| Formula | Symmetry | System | Functional | Calculated band gap [eV] |
|---|---|---|---|---|
| aluminum gallium phosphide (Al3GaP4) | Cm | ε = +3.6% along [010], all other strain components zero | PBE | 1.47 |
| cubic perovskite KMgF3 | Pm-3m | +1.2% biaxial strain in the (001) plane | GW (G0W0 from PBE) | 10.96 |